Calculated properties

Crystal & Symmetry & Case & Functional & Remark & Result \\
\hline
4H-SiC & P6$_{3}$mc & $\mathrm{Ga_{Si}}$-$\mathrm{Mg_{Si}}$ complex, 4H polytype, charge -1, spin 1, on the hexagonal site of Si and the quasi-cubic site of Si, about C1 symmetry, nucleus: Mg with 4 C at 2.06 to 2.16 Å, part of the defect, 2.11 Å from the atom with the most spin & DD-PBE0 on HSE06 geometries & the ground state is unsure & e²qQ/h for ²⁵Mg -12.7 MHz; spin density integrated over the atom's Voronoi cell 0.102 electrons \\
beta-Si$_{3}$N$_{4}$ & - & $\mathrm{Hf_{Si}}$-$\mathrm{Mg_{Si}}$ complex, charge -1, spin 1/2, about Cs symmetry, nucleus: Mg with 4 N at 1.90 to 2.01 Å, part of the defect, 2.01 Å from the atom with the most spin & DD-PBE0 on HSE06 geometries & the sign means little, as η is near 1 & e²qQ/h for ²⁵Mg 13.7 MHz \\
monoclinic Ga$_{2}$O$_{3}$ & - & $\mathrm{C_{O}}$-$\mathrm{Mg_{Ga}}$ complex, charge 0, spin 1/2, on the O site with 3 Ga at a mean 1.91 Å and the Ga site with 6 O at a mean 2.00 Å, about C1 symmetry, nucleus: Mg with 5 O at 1.98 to 2.10 Å, part of the defect, 2.74 Å from the atom with the most spin & HSE & - & e²qQ/h for ²⁵Mg 13.4 MHz; η$_{Q}$ 0.31; spin density integrated over the atom's Voronoi cell 0.031 electrons; site-projected net spin of s character (PAW sphere) 0.002 electrons; integrated p spin density inside the atomic PAW sphere 0.003 electrons; d-orbital spin population in the atom's PAW sphere 0.001 electrons \\
α-quartz SiO2 & P3221 & Ge on Si's site next to Mg on Si's site, charge -1, spin 1/2, about C1 symmetry, nucleus: Mg with 4 O at 1.83 to 1.97 Å, part of the defect, 1.97 Å from the atom with the most spin & HSE & HSE06, which gave the structure, may spread the hole too far & e²qQ/h for ²⁵Mg 17.4 MHz; η$_{Q}$ 0.74; spin density integrated over the atom's Voronoi cell -0.009 electrons; site-projected net spin of s character (PAW sphere) -0.002 electrons; integrated p spin density inside the atomic PAW sphere -0.002 electrons; d-orbital spin population in the atom's PAW sphere -0.001 electrons \\
GaP & - & $\mathrm{Mg_{Ga}}$-$\mathrm{V_{P}}$ complex, charge -1, spin 1/2, about Cs symmetry, nucleus: Mg with 3 P at 2.52 to 2.55 Å, part of the defect, 3.28 Å from the atom with the most spin & PBEsol on HSE06 geometries & - & e²qQ/h for ²⁵Mg 5.10 MHz; spin density integrated over the atom's Voronoi cell 0.046 electrons \\
baddeleyite (ZrO$_{2}$) & - & $\mathrm{Mg_{Zr}}$-$\mathrm{Nb_{Zr}}$ complex, charge -2, spin 1/2, about C1 symmetry, nucleus: Mg with 6 O at 2.04 to 2.28 Å, part of the defect, 3.16 Å from the atom with the most spin & PBEsol on HSE06 geometries & - & e²qQ/h for ²⁵Mg 3.40 MHz; spin density integrated over the atom's Voronoi cell 0.001 electrons \\
MgO & - & $\mathrm{Au_{Mg}}$ defect, charge +1, spin 1, about Oh symmetry, nucleus: Mg with 6 O at 2.06 to 2.10 Å, 4.26 Å from the atom with the most spin, mean of 6 alike & DD-PBE0 on HSE06 geometries & - & e²qQ/h for ²⁵Mg 0.31 MHz; spin density integrated over the atom's Voronoi cell 0.009 electrons \\
monoclinic HfO$_{2}$ & P2$_{1}$/c & $\mathrm{C_{O}}$-$\mathrm{Mg_{Hf}}$ complex, charge -1, spin 1/2, on the O site with 3 Hf at a mean 2.08 Å, about C1 symmetry, nucleus: Mg with 6 O at 2.10 to 2.30 Å and 1 C at 2.34 Å, part of the defect, 2.34 Å from the atom with the most spin & r2SCAN on HSE06 geometries & this charge is never the stable one & e²qQ/h for ²⁵Mg 4.08 MHz; spin density integrated over the atom's Voronoi cell 0.010 electrons \\
zinc-blende BN & - & $\mathrm{Mg_{B}}$-$\mathrm{H_{i}}$ complex, charge +1, spin 1/2, about Cs symmetry, nucleus: Mg with 4 N at 1.83 to 1.86 Å, part of the defect, 1.86 Å from the atom with the most spin & HSE & probably depends on the cell's size & e²qQ/h for ²⁵Mg -12.6 MHz; η$_{Q}$ 0.40; spin density integrated over the atom's Voronoi cell 0.021 electrons; site-projected net spin of s character (PAW sphere) -0.004 electrons; integrated p spin density inside the atomic PAW sphere 0.013 electrons; d-orbital spin population in the atom's PAW sphere 0.009 electrons \\
C & Fd$\bar{3}$m & $\mathrm{Al_{C}}$-$\mathrm{Mg_{C}}$ complex, charge +1, spin 1, about C3v symmetry, nucleus: Mg with 6 C at 1.99 to 2.25 Å and 1 Al at 2.12 Å, part of the defect, 1.99 Å from the atom with the most spin & r2SCAN on HSE06 geometries & - & e²qQ/h for ²⁵Mg -10.8 MHz; spin density integrated over the atom's Voronoi cell 0.093 electrons \\